Computed values

When InGa3P2As2 in R3m is calculated with GGA-PBEsol, the computed band gap is 0.17 eV. We ran GGA-PBEsol on AlGa2SbAs2 in #8 (remark: without LO-TO splitting) and found that its top optical phonon is 349 cm-1. When SrCaMgTe3 (strontium calcium magnesium telluride) in #15 is calculated with GGA-PBEsol, the lowest optical phonon at the zone centre (negative if imaginary) is -35.67 cm⁻¹, the mean electronic relative permittivity is 7.302 and the long-wavelength refractive index (mean over directions) is 2.702. When NbFe4Au in F-43m is calculated with HSE, the volume is 14.1 Å³/atom.